First-principles data

Crystal  Symmetry  Method  V/N [Å3/atom]
LaScGa2O6  P4/mmm  SevenNet-0 (machine-learned potential)  11.4